Compound; Symmetry; Functional; rms Fermi velocity [10⁵ m/s]; Plasma frequency along the a axis [eV]; Drude plasma frequency for E ∥ b [eV]; ωp,c [eV]
rhombohedral V3N2; R-3c; r2SCAN; 2.44; 3.36; 3.36; 3.50
tetragonal Ti4Re3Ni; P4/mmm; r2SCAN; 4.52; 4.75; 4.75; 4.29
orthorhombic SrPtIn2; Cmcm; r2SCAN; 6.40; 4.28; 3.39; 4.89
trigonal SrAl2H2; P-3m1; r2SCAN; 5.03; 1.47; 1.47; 1.17
rocksalt TaC; -; r2SCAN; 10.10; 8.48; 8.48; 8.48
rocksalt TiC; -; r2SCAN; 6.78; 3.83; 3.83; 3.83
Nb5SiB2 T2 phase; -; r2SCAN; 3.81; 3.20; 3.20; 2.95
tetragonal W5Ge3; I4/mcm; r2SCAN; 3.50; 3.32; 3.32; 3.19